HSE12s predicts that a neutral nitrogen vacancy defect (VN) (next to 1 Hf and 5 Zr) in MoZr4HfN6 [Pm, monoclinic] (24-atom supercell) has a density of states within about 0.4 eV of the Fermi level of 0.328 states/eV per atom.
HSE gives Pd6IrCo5 [P3m1, trigonal] (middle one of the dopant pairs) (remark: doubtful: the cells may be in different spin or electronic states, so their differences needn't come from the stated change) a density of states within about 0.4 eV of the Fermi level of 0.347 states/eV per atom, a spin polarisation near the Fermi level of -34.29 %, a net spin moment of the cell of 27.16 μB and a largest spin moment on one atom of 2.424 μB.
r²SCAN predicts that Ni4Sr4SbAs3N2 [P1, triclinic] has a density of states within about 0.4 eV of the Fermi level of 0.577 states/eV per atom and an energy of mixing from Sr2Ni2As2N and Sr2Ni2Sb2N in the C2/m structure of 11.83 meV/atom.
r²SCAN+SOC predicts that Ga2MoTa3C2 [P3m1, trigonal] has a density of states within about 0.4 eV of the Fermi level of 0.390 states/eV per atom.
GGA-PBEsol gives a neutral palladium vacancy defect (VPd) (site 3 of 3) in AuPd3Ca2Si4 [P-4m2, tetragonal] (40-atom supercell) a density of states within about 0.4 eV of the Fermi level of 0.474 states/eV per atom.
r²SCAN gives Ge substituting for Ga (10-fold site) in Sr2Ga3 [Fdd2] (1 in 18) a density of states within about 0.4 eV of the Fermi level of 0.455 states/eV per atom.
rev-vdW-DF2 predicts that neutral antisite vanadium on the hafnium sublattice (site 2 of 2) in VHf4C5 [R-3m, rhombohedral] (30-atom supercell) has a density of states within about 0.4 eV of the Fermi level of 0.290 states/eV per atom.
SCAN predicts that IrTiGe [P-62c, hexagonal] has a density of states within about 0.4 eV of the Fermi level of 0.377 states/eV per atom.
BEEF-vdW predicts that silicon at the oxygen position (Si_O) in rutile VO2 (substituted fraction x = 1/16) has a density of states within about 0.4 eV of the Fermi level of 0.443 states/eV per atom, a spin polarisation near the Fermi level of 94.65 %, a net spin moment of the cell of 12 μB and a largest spin moment on one atom of 1.754 μB.
optB86b-vdW predicts that a neutral calcium vacancy defect (VCa) (site 3 of 4) in Sn2Ca7GeN2 [Cmmm, orthorhombic] (24-atom supercell) has a density of states within about 0.4 eV of the Fermi level of 0.428 states/eV per atom.
HISS predicts that neutral antisite silicon on the ruthenium sublattice (SiRu) in RuSrSi3 [I4mm, tetragonal] (25-atom supercell) has a density of states within about 0.4 eV of the Fermi level of 0.312 states/eV per atom.
GGA-PBEsol predicts that MnVHfSi2 [C2/m, monoclinic] has a density of states within about 0.4 eV of the Fermi level of 0.820 states/eV per atom, a spin polarisation near the Fermi level of 1.00 %, a shear modulus (Hill average) of 80.59 GPa, a Young's modulus (Hill average) of 209.6 GPa, a highest zone-centre vibration of the computed cell of 497.2 cm⁻¹ and a largest spin moment on one atom of 0.058 μB.
TM predicts that neutral antisite magnesium on the lanthanum sublattice (MgLa) in PdLaMg [P-62m, hexagonal] (27-atom supercell) has a density of states within about 0.4 eV of the Fermi level of 0.730 states/eV per atom.
r²SCAN+rVV10+SOC gives iodine at the selenium position (ISe) (site 2 of 4) in 4Hc-TaSe2 [P63mc, hexagonal] (substituted fraction x = 1/24) a density of states within about 0.4 eV of the Fermi level of 0.592 states/eV per atom.
vdW-DF-cx predicts that tin at the iron position (SnFe) in cubic FeBaO3 (substituted fraction x = 1/8) has a density of states within about 0.4 eV of the Fermi level of 0.268 states/eV per atom, a spin polarisation near the Fermi level of -14.26 %, a net spin moment of the cell of 25.5 μB and a largest spin moment on one atom of 3.132 μB.
AM05 gives Co4UB [P6/mmm, hexagonal] (remark: doubtful) a density of states within about 0.4 eV of the Fermi level of 1.254 states/eV per atom, a spin polarisation near the Fermi level of -30.71 % and a largest spin moment on one atom of 1.159 μB.